First-principles data

With r2SCAN, we obtain for the prismatic stacking fault on (11-20) in CdS [P63mc] (with a shift of 1/2[1-101], repeated every 29 Å) (remark: not checked against measurements; a shift away from the gap comes only from the repetition) a calculated band gap narrowing of 0.041 eV, a valence band edge relative to the perfect crystal's of 0.063 eV and a conduction band edge relative to the perfect crystal's of 0.023 eV.